First-principles data

Compound; Symmetry; Case; Theory; Remark; Result; lab value
Ti; Fm-3m; -; PBE; -; bulk modulus 107 GPa; Ti (hcp, P63/mmc): bulk modulus = 110 GPa
PtCuGa2; P4/mmm; -; PET-OMat-S (machine-learned potential); -; "elastic constant C44 45.04 GPa; Poisson's ratio (Hill average) 0.430"; -
In2NSb; Cm; -1.2% uniaxial strain along [100]; PBEsol; -; "longest distance from N to its first shell of neighbours 2.259 Å; mean transverse strain 0.377 %"; -
SnHgSeTe; Ima2, orthorhombic; keeping the CdSnSeTe lattice; r2SCAN; -; "mean distance to the nearest neighbour 2.843 Å; mean distance from the Hg site to its 4 nearest neighbours 2.831 Å"; -
MnFeNi2; Cmmm; -1.2% biaxial strain in the (100) plane; PBEsol; -; volume 10.6 Å³/atom; -
Cu₅AuCl₆; R3, rhombohedral; -; GFN1-xTB (tight binding); -; bulk modulus 56 GPa; -
AlN; -; -; PBE; -; static permittivity 8.8; static permittivity = 8.5 (2H)
ZrCuPb2; P4/nmm; -; PET-MAD-S 1.6 (machine-learned potential); -; volume 21.8 Å³/atom; -
rock-salt CsCl; -; uniaxial strain ε = -0.5% along [111]; HSE06@PBE; -; calculated band gap 6.29 eV; unstrained CsCl (CsCl type, Pm-3m): band gap = 8.3 eV (mostly low-temperature values)
VTiZr₂C₄; Pmmm, orthorhombic; -; SevenNet-l3i5 (machine-learned potential); -; energy of formation -0.59 eV/atom; -
Hf₂SSe₃; P3m1, trigonal; -; PBE+D3(BJ); doubtful: the gap is so narrow that the bands may be inverted; hole mass (harmonic mean over directions) 0.251 m_e; -
Cd₅S₃Se₂; R3m, rhombohedral; at p = 2 GPa; PBEsol; -; mean electron mass 0.09 m_e; -
Fe7W; Im-3m; -; LDA (VWN); -; "density of states within about 0.2 eV of the Fermi level 0.663 states/eV per atom; spin polarisation near the Fermi level 2.59 %; largest spin moment on one atom 2.362 μB"; -
MgCd₄S₃Te₂; I4mm, tetragonal; -; MACE-MPA-0 (machine-learned potential); -; lowest optical phonon at the zone centre (negative if imaginary) -117.5 cm⁻¹; -
Ge₂In₂O₅; P3̄m1, trigonal; -; rev-vdW-DF2; -; calculated band gap 0.31 eV; -
AlGa₂N₃; P3m1, trigonal; ordered, space group P3m1, 17% unlike pairs; r2SCAN; -; energy relative to the P3m1 order with 33% unlike pairs -0.692 meV/atom; -